DFT results

Compound, Symmetry, System, Method, Remark, Quadrupole coupling eQVzz/h of ⁵⁵Mn [MHz]
wurtzite GaN, P63mc, "F on N's site next to Mn on Ga's site, charge -1, spin 5/2, about C1 symmetry, nucleus: Mn with 3 N at 2.04 to 2.09 Å and 1 F at 2.09 Å, part of the defect and with the most spin", PBEsol on HSE06 geometries, not checked against measurements, 58.5